Computed values

Compound; Symmetry; Case; Method; Remark; net magnetic moment μ [μB per atom]
Ni1 Pt1(10-10) surface; No. 166; film thickness 5.4 Å; PBEsol; -; 0.60
inverse Heusler Mn2RuSi; No. 216; -; PBE; doubtful; 0.50